Calculated properties

AM05 predicts that AsCsNa2 (Fm-3m, cubic) has a Hill-averaged Young's modulus of 24.20 GPa and a Poisson's ratio νH in the Hill approximation of 0.309.